Simulation summary

harmonic transition-state theory on rev-vdW-DF2 predicts that the reaction CH2CH* + O* → CH2C* + OH* on Ir(211) (remark: this method missed its lab check on barriers) has a log10 of the forward rate constant in s⁻¹ (200 °C, per site at unit coverages) of -3.2, a log10 of the forward rate constant in s⁻¹ (300 °C, per site at unit coverages) of -0.4, a log10 of the forward rate constant in s⁻¹ (400 °C, per site at unit coverages) of 1.5 and a log10 of the backward rate constant in s⁻¹ (300 °C, per site at unit coverages) of 0.6.
harmonic transition-state theory on optB88-vdW//rev-vdW-DF2 predicts that CCHCHCHCCC* + O* -> CCCHCHCCC* + OH* on Mo (110) (remark: the same calculation in rev-vdW-DF2 missed its lab check on barriers; the barrier may be far too high, as the path may not begin at the reactant's lowest pose) has a log10 of the forward rate constant in s⁻¹ (200 °C, per site at unit coverages) of -6.1, a log10 of the forward rate constant in s⁻¹ (300 °C, per site at unit coverages) of -2.7, a log10 of the forward rate constant in s⁻¹ (400 °C, per site at unit coverages) of -0.4 and a log10 of the backward rate constant in s⁻¹ (300 °C, per site at unit coverages) of 2.8.
harmonic transition-state theory on rev-vdW-DF2 gives CH₃CHCH* → CH₂CHCH* + H* on Al/Rh-terminated RhAl(110) (remark: this method missed its lab check on barriers) a log10 of the forward rate constant in s⁻¹ (200 °C) of 2.8, a log10 of the forward rate constant in s⁻¹ (300 °C) of 4.5, a log10 of the forward rate constant in s⁻¹ (400 °C) of 5.7 and a log10 of the backward rate constant in s⁻¹ (300 °C, per site at unit coverages) of 5.9.
harmonic transition-state theory on RPBE//rev-vdW-DF2 gives the reaction Ru(cyclo[CH2CHCHCHCHCH])(PhEt)* → Ru(PhEt)* + cyclo[CH2CHCHCHCHCH]* on Ru(10-15) (PhEt: ethylbenzene) (remark: the barrier may be far too high, as the path may not begin at the reactant's lowest pose; no saddle, as the path falls straight to the products) a log10 of the forward rate constant in s⁻¹ (200 °C) of 9.8, a log10 of the forward rate constant in s⁻¹ (300 °C) of 10.4, a log10 of the forward rate constant in s⁻¹ (400 °C) of 10.8 and a log10 of the backward rate constant in s⁻¹ (300 °C, per site at unit coverages) of -0.4.
harmonic transition-state theory on optB88-vdW//rev-vdW-DF2 gives the elementary step cyclo[CH₂CH₂CH₂CH₂CH]* → cyclo[CH₂CH₂CH₂CHCH]* + H* on the Rh(111) surface (remark: the same calculation in rev-vdW-DF2 missed its lab check on barriers; the saddle is mainly another motion than the bond's breaking) a log10 of the forward rate constant in s⁻¹ (200 °C) of 9.8, a log10 of the forward rate constant in s⁻¹ (300 °C) of 10.3, a log10 of the forward rate constant in s⁻¹ (400 °C) of 10.7 and a log10 of the backward rate constant in s⁻¹ (300 °C, per site at unit coverages) of 6.2.
harmonic transition-state theory on rev-vdW-DF2 predicts that the elementary step SiF₃I* + * → SiF₃* + I* on NiSi₂(111) with Si termination (remark: this method missed its lab check on barriers) has a log10 of the forward rate constant in s⁻¹ (200 °C) of 8.6, a log10 of the forward rate constant in s⁻¹ (300 °C) of 9.2, a log10 of the forward rate constant in s⁻¹ (400 °C) of 9.7, a log10 of the backward rate constant in s⁻¹ (300 °C, per site at unit coverages) of 0.2 and a log10 of the reaction probability per collision from the gas (300 °C) of -4.5.
harmonic transition-state theory on rev-vdW-DF2 predicts that the dissociation of star-shaped C4* into CCC* and C* on Si-terminated Mo₃Si(110) (star-C4: three bare carbon atoms around a fourth) (remark: this method missed its lab check on barriers; the surface itself rearranges) has a log10 of the forward rate constant in s⁻¹ (200 °C) of 10.3, a log10 of the forward rate constant in s⁻¹ (300 °C) of 10.8, a log10 of the forward rate constant in s⁻¹ (400 °C) of 11.2 and a log10 of the backward rate constant in s⁻¹ (300 °C, per site at unit coverages) of 7.4.
harmonic transition-state theory on optB88-vdW//rev-vdW-DF2 gives O transfer from adsorbed CH₂CCHC(CH₂)O to the Ni/Si-terminated NiSi(010) surface (unit cell with b < a < c) to give CH₂CCHCCH₂* and O* (remark: the same calculation in rev-vdW-DF2 missed its lab check on barriers) a log10 of the forward rate constant in s⁻¹ (200 °C) of 3.0, a log10 of the forward rate constant in s⁻¹ (300 °C) of 4.8, a log10 of the forward rate constant in s⁻¹ (400 °C) of 6.0 and a log10 of the backward rate constant in s⁻¹ (300 °C, per site at unit coverages) of -4.2.
harmonic transition-state theory on optB88-vdW//rev-vdW-DF2 gives the step in which adsorbed Al(CH₃)₂Cl₂ and adsorbed RuCl₃ react to give adsorbed Ru(CH₃)Cl₃ and adsorbed Al(CH₃)Cl₂ on Al-terminated RuAl(100) (remark: the same calculation in rev-vdW-DF2 missed its lab check on barriers; a bond is so stretched that an adsorbate may be little more than its pieces; the barrier may be far too high, as the path may not begin at the reactant's lowest pose; only an estimate, as no saddle converged) a log10 of the forward rate constant in s⁻¹ (200 °C, per site at unit coverages) of 1.9, a log10 of the forward rate constant in s⁻¹ (300 °C, per site at unit coverages) of 3.8 and a log10 of the forward rate constant in s⁻¹ (400 °C, per site at unit coverages) of 5.1.
harmonic transition-state theory on r2SCAN+rVV10//rev-vdW-DF2 gives the elementary step CH₂CNH* + * → CH₂CN* + H* on TaSi₂(101̄2) with Si termination (remark: the same calculation in rev-vdW-DF2 missed its lab check on barriers) a log10 of the forward rate constant in s⁻¹ (200 °C) of 1.5, a log10 of the forward rate constant in s⁻¹ (300 °C) of 3.6, a log10 of the forward rate constant in s⁻¹ (400 °C) of 5.1, a log10 of the backward rate constant in s⁻¹ (300 °C, per site at unit coverages) of 4.3 and a log10 of the reaction probability per collision from the gas (300 °C) of 0.0.
harmonic transition-state theory on r2SCAN+rVV10//rev-vdW-DF2 gives the reaction WO(Cp)* → WO* + (Cp)* on W(110) (remark: the same calculation in rev-vdW-DF2 missed its lab check on barriers) a log10 of the forward rate constant in s⁻¹ (200 °C) of 3.7, a log10 of the forward rate constant in s⁻¹ (300 °C) of 5.2, a log10 of the forward rate constant in s⁻¹ (400 °C) of 6.2 and a log10 of the backward rate constant in s⁻¹ (300 °C, per site at unit coverages) of 8.1.
harmonic transition-state theory on rev-vdW-DF2 predicts that the CH₃CH₂CHC(a) → CH₃CHCHC(a) + H(a) step on the C49-TiSi₂(021) slab terminated by Si (bulk cell with a < c < b) (remark: this method missed its lab check on barriers) has a log10 of the forward rate constant in s⁻¹ (200 °C) of 5.3, a log10 of the forward rate constant in s⁻¹ (300 °C) of 6.7, a log10 of the forward rate constant in s⁻¹ (400 °C) of 7.7 and a log10 of the backward rate constant in s⁻¹ (300 °C, per site at unit coverages) of 4.4.